First-principles data

crystal	system	method	remark	energy ΔE relative to a phase-separated mixture of 0.667 MgO (B1) and 0.333 ZnO (B4) [meV per formula unit]
a (001) superlattice of rock-salt MgO and ZnO	2 and 1 cation planes in turn, stress-free	HSE06 on r2SCAN+rVV10 geometries	not checked against measurements	83.9